## unsupported (111) nanosheet comprising 6 cationic layers of m-ZrO2 (P21/c), bare, doped with 1 Al for Zr and 1 interstitial H per 49 Å² cell, dopants in the second cation layer
r2SCAN on r2SCAN+rVV10 geometries results
remark: the same calculation in r2SCAN+rVV10 missed its lab check
segregation energy E_seg relative to the slab centre (negative = favourable): -0.262 eV per Al